We ran PBEsol on r2SCAN+rVV10 geometries on TiO₂ in the rutile structure with Sc on 2 of the Ti sites and F on 2 of the O sites in 8 formula units (lowest-energy arrangement identified, zero stress, space group P1, ideal rutile cell setting with a ≤ b) (remark: not checked against measurements) and found that its average Born effective charge of O along the a axis is -2.75 e, its average Born effective charge of O along the b axis is -2.75 e, its average Born effective charge of O along the c axis is -3.27 e, its average Born effective charge of F along the a axis is -1.63 e, its average Born effective charge of F along the b axis is -1.57 e and its average Born effective charge of F along the c axis is -1.76 e.
We ran PBEsol on r2SCAN+rVV10 geometries on perovskite KTaO3 ((001) film at -2% biaxial strain, space group P4mm, pseudocubic axes a ≤ b) (remark: not checked against measurements) and found that its average Born effective charge of O along the a axis is -3.24 e, its average Born effective charge of O along the b axis is -3.24 e and its average Born effective charge of O along the c axis is -2.85 e.
When the perovskite modification of BaTiO₃ ((110) film, biaxial ε∥ = +2%, SG Cm, pc axes a ≤ b) is calculated with PBEsol on r2SCAN+rVV10 geometries (remark: not checked against measurements), the average Born effective charge of O along the a axis is -2.90 e, the average Born effective charge of O along the b axis is -2.90 e and the average Born effective charge of O along the c axis is -2.78 e.
When TiO₂:Sn (rutile, 2 Sn_Ti in 8 f.u.) (one quasi-random supercell, fully relaxed lattice, P1 symmetry, parent rutile axes a ≤ b) is calculated with PBEsol on r2SCAN+rVV10 geometries (remark: not checked against measurements), the average Born effective charge of O along the a axis is -2.80 e, the average Born effective charge of O along the b axis is -2.80 e and the average Born effective charge of O along the c axis is -3.33 e.
We ran PBEsol on r2SCAN+rVV10 geometries on TiO₂:Zr (rutile, 1 Zr_Ti in 16 f.u.) (stress-free, space group Fmmm, the ideal rutile cell's axes a ≤ b) (remark: not checked against measurements; its symmetry isn't settled) and found that its average Born effective charge of O along the a axis is -3.12 e, its average Born effective charge of O along the b axis is -3.12 e and its average Born effective charge of O along the c axis is -3.78 e.
We ran PBEsol on r2SCAN+rVV10 geometries on (La, Sc) co-substituted perovskite SrTiO₃ (4 La on Sr sites and 4 Sc on Ti sites per 8 formula units) (one SQS supercell relaxed to zero stress, P1 symmetry, pseudocubic a ≤ b ≤ c) (remark: not checked against measurements) and found that its average Born effective charge of O along the a axis is -2.83 e, its average Born effective charge of O along the b axis is -2.84 e and its average Born effective charge of O along the c axis is -2.91 e.
We ran PBEsol on r2SCAN+rVV10 geometries on a rutile cell of 12 TiO₂ formula units in which 4 Mg and 8 Ta occupy Ti sites (lowest-energy configuration found, zero stress, space group P42/mnm, axes of the ideal rutile cell with a ≤ b) (remark: not checked against measurements) and found that its average Born effective charge of O along the a axis is -2.67 e, its average Born effective charge of O along the b axis is -2.67 e and its average Born effective charge of O along the c axis is -3.03 e.
We ran PBEsol on r2SCAN+rVV10 geometries on the perovskite modification of SrTiO₃ (coherently strained (111) film, biaxial ε∥ = 0%, R3c symmetry, referred to pseudocubic axes with c ≥ b ≥ a) (remark: not checked against measurements; its symmetry isn't settled) and found that its average Born effective charge of O along the a axis is -3.24 e, its average Born effective charge of O along the b axis is -3.24 e and its average Born effective charge of O along the c axis is -3.24 e.
When rock-salt MgO with 3 Be for Mg in 16 formula units (lowest arrangement found, stress-free, space group Cm, pseudocubic axes a ≤ b ≤ c) is calculated with PBEsol on r2SCAN+rVV10 geometries (remark: not checked against measurements), the average Born effective charge of O along the a axis is -1.94 e, the average Born effective charge of O along the b axis is -1.94 e and the average Born effective charge of O along the c axis is -1.94 e.
When a (111) SrTiO₃/CaHfO₃ perovskite SL (3 and 1 cation planes in turn, stress-free, space group R3, pseudocubic axes a ≤ b ≤ c) is calculated with PBEsol on r2SCAN+rVV10 geometries (remark: not checked against measurements), the average Born effective charge of O along the a axis is -3.01 e, the average Born effective charge of O along the b axis is -3.01 e and the average Born effective charge of O along the c axis is -3.01 e.
When rutile TiO2 with 2 Lu for Ti and 1 O vacancy in 8 formula units (lowest arrangement found, stress-free, space group Imm2, the ideal rutile cell's axes a ≤ b) is calculated with PBEsol on r2SCAN+rVV10 geometries (remark: not checked against measurements), the average Born effective charge of O along the a axis is -2.63 e, the average Born effective charge of O along the b axis is -2.63 e and the average Born effective charge of O along the c axis is -3.01 e.
We ran PBEsol on r2SCAN+rVV10 geometries on a (100) superlattice of rutile TiO2 and ZrO2 (1 and 1 cation planes in turn, stress-free, space group Cmc21, the ideal rutile cell's axes) (remark: not checked against measurements) and found that its average Born effective charge of O along the a axis is -2.87 e, its average Born effective charge of O along the b axis is -2.87 e and its average Born effective charge of O along the c axis is -3.07 e.
When a (100) superlattice of rutile TiO2 and HfO2 (1 and 3 cation planes in turn, stress-free, space group P2, the ideal rutile cell's axes) is calculated with PBEsol on r2SCAN+rVV10 geometries (remark: not checked against measurements), the average Born effective charge of O along the a axis is -2.74 e, the average Born effective charge of O along the b axis is -2.75 e and the average Born effective charge of O along the c axis is -3.04 e.
We ran PBEsol on r2SCAN+rVV10 geometries on rutile TiO2 with 2 Y for Ti and 1 O vacancy in 8 formula units (lowest arrangement found, (101) film clamped to the lattice of IrO2, space group P1, the ideal rutile cell's axes) (remark: not checked against measurements; the rutile cell is partly reconstructed) and found that its average Born effective charge of O along the a axis is -2.64 e, its average Born effective charge of O along the b axis is -2.61 e and its average Born effective charge of O along the c axis is -2.89 e.
When anatase TiO2 with 1 Sc for Ti and 1 interstitial H in 8 formula units (lowest arrangement found, stress-free, space group Cm, the ideal anatase cell's axes a ≤ b) is calculated with PBEsol on r2SCAN+rVV10 geometries (remark: not checked against measurements), the average Born effective charge of O along the a axis is -3.15 e, the average Born effective charge of O along the b axis is -2.92 e, the average Born effective charge of O along the c axis is -2.70 e, the average Born effective charge of H along the a axis is 0.74 e, the average Born effective charge of H along the b axis is 0.39 e and the average Born effective charge of H along the c axis is 0.40 e.
We ran PBEsol on r2SCAN+rVV10 geometries on anatase-phase TiO₂ doped with 3 Ti-site and 1 interstitial Ga per 12-formula-unit cell (space group P1, fully optimized lattice, most stable atomic arrangement found, axes referred to ideal anatase with a ≤ b) (remark: not checked against measurements) and found that its average Born effective charge of O along the a axis is -2.81 e, its average Born effective charge of O along the b axis is -2.78 e and its average Born effective charge of O along the c axis is -2.56 e.
We ran PBEsol on r2SCAN+rVV10 geometries on rutile TiO₂ with 2 In_Ti and 1 V_O per 12-f.u. cell (most favorable arrangement found, cell and ions relaxed, space group Pm, axes referred to ideal rutile, a ≤ b) (remark: not checked against measurements; the rutile cell can't hold a distortion that may lower it) and found that its average Born effective charge of O along the a axis is -2.74 e, its average Born effective charge of O along the b axis is -2.74 e and its average Born effective charge of O along the c axis is -3.14 e.
We ran PBEsol on r2SCAN+rVV10 geometries on a (110)-stacked superlattice of MgO and BeO, both in the sodium chloride structure (7 and 1 cation planes in turn, stress-free, space group Pm, pseudocubic axes a ≤ b) (remark: not checked against measurements) and found that its average Born effective charge of O along the a axis is -1.95 e, its average Born effective charge of O along the b axis is -1.95 e and its average Born effective charge of O along the c axis is -1.95 e.
We ran PBEsol on r2SCAN+rVV10 geometries on the anatase polymorph of TiO₂ with substitution of 1 Ti by La and 1 O by F in every 16 formula units (most favorable arrangement found, cell and ions relaxed, space group Pm, axes referred to ideal anatase, a ≤ b) (remark: not checked against measurements) and found that its average Born effective charge of O along the a axis is -3.19 e, its average Born effective charge of O along the b axis is -3.01 e, its average Born effective charge of O along the c axis is -2.79 e, its average Born effective charge of F along the a axis is -0.90 e, its average Born effective charge of F along the b axis is -3.54 e and its average Born effective charge of F along the c axis is -0.89 e.
We ran PBEsol on r2SCAN+rVV10 geometries on rutile TiO₂ with 2 Al_Ti and 1 V_O per 8-f.u. cell (lowest-energy ordering sampled, (101) thin film, 50% of the misfit with MoO₂ accommodated elastically, P1 structure, undistorted rutile axes) (remark: not checked against measurements) and found that its average Born effective charge of O along the a axis is -2.39 e, its average Born effective charge of O along the b axis is -2.47 e and its average Born effective charge of O along the c axis is -3.01 e.
We ran PBEsol on r2SCAN+rVV10 geometries on the perovskite modification of CaTiO₃ ((001) film at +2% biaxial strain, space group Pmn21, pseudocubic axes a ≤ b) (remark: not checked against measurements) and found that its average Born effective charge of O along the a axis is -2.89 e, its average Born effective charge of O along the b axis is -2.89 e and its average Born effective charge of O along the c axis is -3.09 e.
We ran PBEsol on r2SCAN+rVV10 geometries on Al/Ta-substituted SrHfO₃ in the perovskite structure (1 Hf-site Al and 1 Hf-site Ta per 8 f.u.) (stress-free P-1 structure, most stable ordering found, pseudocubic frame with a ≤ b ≤ c) (remark: not checked against measurements) and found that its average Born effective charge of O along the a axis is -2.71 e, its average Born effective charge of O along the b axis is -2.71 e and its average Born effective charge of O along the c axis is -2.70 e.
When Y/Ta-substituted SrHfO₃ in the perovskite structure (1 Hf-site Y and 1 Hf-site Ta per 8 f.u.) (stress-free P-1 structure, most stable ordering found, pseudocubic frame with a ≤ b ≤ c) is calculated with PBEsol on r2SCAN+rVV10 geometries (remark: not checked against measurements), the average Born effective charge of O along the a axis is -2.73 e, the average Born effective charge of O along the b axis is -2.73 e and the average Born effective charge of O along the c axis is -2.74 e.
When the Ba₃Ti₂O₇ member of the Ruddlesden-Popper homologous series (stress-free, space group Fmm2, the ideal Ruddlesden-Popper cell's axes a ≤ b) is calculated with PBEsol on r2SCAN+rVV10 geometries (remark: not checked against measurements), the average Born effective charge of O along the a axis is -2.96 e, the average Born effective charge of O along the b axis is -2.96 e and the average Born effective charge of O along the c axis is -2.81 e.